HSE06 run on orthorhombic Ca₂MgRh₂ (No. 71) finished: DOS within ~0.2 eV of EF = 0.288 states/eV per atom, VRH shear modulus G = 29.42 GPa, Hill-averaged Young's modulus = 77.00 GPa, Poisson's ratio from the Hill-averaged bulk and shear moduli = 0.309, polycrystalline P-wave velocity = 4.689 km s⁻¹, aggregate shear-wave velocity VS = 2.467 km s⁻¹